First-principles data

With GGA-PBEsol, we obtain for the (001) surface of Co3PtNi2 in I41/amd (10.5 Å film) a density of electronic states g(E) within roughly 0.2 eV on either side of the Fermi level of 1.285 states/eV per atom and a maximum site-projected spin moment of 1.962 μ_B. With optB88-vdW, we obtain for the (110) surface of MgAu8Ga2 in C2/m (7.7 Å film) a density of electronic states g(E) within roughly 0.2 eV on either side of the Fermi level of 0.256 states/eV per atom.